Pt₅InP (platinum indium phosphide) [#123] was studied in WC, where its DOS within ~0.4 eV of EF equals 0.234 states/eV per atom.
Within PBEsol, the (111) surface of PdSb2 [Pa-3] (7.5 Å film) is found to have a DOS within ~0.4 eV of EF of 0.418 states/eV per atom.
Within PBE, body-centered cubic Nb (remark: doubtful) is found to have a DOS within ~0.4 eV of EF of 1.404 states/eV per atom.
RuPt intermetallic [#187] was studied in PBEsol, where its DOS within ~0.4 eV of EF equals 1.369 states/eV per atom.
Within PBE, a neutral Co vacancy in Ru2CoNiAl4 [R-3m] (32-atom cell) (remark: doubtful) is found to have a DOS within ~0.4 eV of EF of 0.276 states/eV per atom.
Within LAK, substitutional Ta on the Nb site (next to 1 C and 5 N) in Nb₃CN₂ [#139] (doped with 16.7% tantalum) (remark: doubtful) is found to have a DOS within ~0.4 eV of EF of 0.386 states/eV per atom.
Within SCAN, ZrTi₂N₃ (zirconium titanium nitride) [#139] is found to have a DOS within ~0.4 eV of EF of 0.387 states/eV per atom.
Within SCAN, substitutional H on the N site (site 1 of 2) in Hf₂CN [#10] (1/6 substitution) is found to have a DOS within ~0.4 eV of EF of 0.213 states/eV per atom.